Simulation summary

We ran HSE06 on r2SCAN+rVV10 geometries on a free-standing Hf$_{0.5}$Zr$_{0.5}$O$_{2}$ slab (parent phase: tetragonal P42/nmc, orientation: (110), cation layers: 6) (3.6 x 3.6 x 5.2 Å reference cell for hkl, interleaved Hf and Zr planes, top and bottom surfaces each with 1 NH$_{3}$ adsorbed per 26 Å² cell) (remark: not checked against measurements; it may have no barrier to the lower form; sensitive to the arrangement of H; only metastable; the k-mesh can miss a band edge) and found that its ionisation energy (mean of both faces) is 6.97 eV, its electron affinity (mean of both faces) is 1.71 eV and its calculated band gap (counting any surface states) is 5.26 eV.
When a freestanding (111)-oriented nonpolar Pbcn HfO$_{2}$ thin film with a thickness of 5 cation layers (Miller indices refer to a 4.9 × 5.7 × 5.2 Å cell, 2 O per 48 Å² cell on each surface replaced by 2 F each) is calculated with one-shot HSE06 on r2SCAN+rVV10 orbitals and geometries (remark: this method missed its lab check; the k-mesh can miss a band edge), the ionisation energy (from the bulk band edge, mean of both faces) is 9.93 eV.
When a free-standing ZrO$_{2}$ slab (parent phase: tetragonal P42/nmc, orientation: (001), cation layers: 6) (HCl adsorbed on both surfaces at 2 per 26 Å² each, indexed to lattice parameters 3.6, 3.6 and 5.2 Å) is calculated with HSE06 on r2SCAN+rVV10 geometries (remark: this method missed its lab check; sensitive to the arrangement of H; the k-mesh can miss a band edge), the ionisation energy (from the bulk band edge, mean of both faces) is 9.99 eV.